We ran DFT-r2SCAN on triclinic strontium lead copper sulfide (Sr3Pb4Cu2S8) (space group P-1) and found that its total magnetic moment per atom is 0.00 μB/atom.
When Pb3S2F2 (space group I213) is calculated with DFT-r2SCAN, the total magnetic moment per atom is 0.00 μB/atom.
When cubic Li2RuAl intermetallic (space group Fm-3m) is calculated with DFT-r2SCAN, the total magnetic moment per atom is 0.00 μB/atom.
We ran DFT-r2SCAN on tetragonal In3Hf2Sc7Sr2C3O2 (space group P4mm) and found that its total magnetic moment per atom is 0.00 μB/atom.
When PtCd (space group Pmma) is calculated with DFT-r2SCAN, the total magnetic moment per atom is 0.00 μB/atom.
When rhombohedral yttrium zirconium arsenide (YZrAs2) (space group R-3m) is calculated with DFT-PBEsol, the total magnetic moment per atom is 0.00 μB/atom.
We ran DFT-r2SCAN on AuSnO4 (space group Cmmm) and found that its total magnetic moment per atom is 0.00 μB/atom.
When WOS (space group R3m) is calculated with r2SCAN+D4, the total magnetic moment per atom is 0.00 μB/atom.
We ran r2SCAN+rVV10 on monoclinic BC35N2 (space group Cm) and found that its total magnetic moment per atom is 0.00 μB/atom.
We ran r2SCAN+rVV10 on NiIrSn2 (space group Pnnm) and found that its total magnetic moment per atom is 0.00 μB/atom.
We ran DFT-r2SCAN on hexagonal La2CuGa3 intermetallic (space group P-6m2) and found that its total magnetic moment per atom is 0.00 μB/atom.
We ran DFT-r2SCAN on cubic barium palladium arsenide (BaPdAs) (space group P213) and found that its total magnetic moment per atom is 0.00 μB/atom.
We ran DFT-r2SCAN on triclinic Ni8GeSi7 (space group P-1) and found that its total magnetic moment per atom is 0.00 μB/atom.
We ran r2SCAN+U on Mg3V5O8 (space group R-3m) and found that its total magnetic moment per atom is 0.00 μB/atom.
When orthorhombic barium tantalum oxide (Ba3Ta3O10) (space group Cmcm) is calculated with DFT-r2SCAN, the total magnetic moment per atom is 0.00 μB/atom.
When monoclinic HfBa23N8F24 (space group Cm) is calculated with r2SCANh, the total magnetic moment per atom is 0.00 μB/atom.
When Sn3SiO4(PO4)2 (space group P1) is calculated with DFT-r2SCAN, the total magnetic moment per atom is 0.00 μB/atom.
When monoclinic ZrHfYO5Cl (space group P21/c) is calculated with r2SCAN+rVV10, the total magnetic moment per atom is 0.00 μB/atom.
We ran DFT-r2SCAN on Na2Hf2Al6C7 (space group P-3m1) and found that its total magnetic moment per atom is 0.00 μB/atom.
We ran r2SCAN+rVV10 on orthorhombic thorium tin telluride (ThSnTe3) (space group Pnma) and found that its total magnetic moment per atom is 0.00 μB/atom.
When hexagonal calcium vanadium oxide (Ca10V6O25) (space group P-6) is calculated with r2SCAN+rVV10, the total magnetic moment per atom is 0.00 μB/atom.
We ran DFT-r2SCAN on triclinic copper selenide (Cu29Se16) (space group P-1) and found that its total magnetic moment per atom is 0.00 μB/atom.
We ran DFT-r2SCAN on LaCuPd2S4 (space group P42/mmc) and found that its total magnetic moment per atom is 0.00 μB/atom.
We ran DFT-r2SCAN on hexagonal calcium zinc arsenide (CaZn3As3) (space group P63/mmc) and found that its total magnetic moment per atom is 0.00 μB/atom.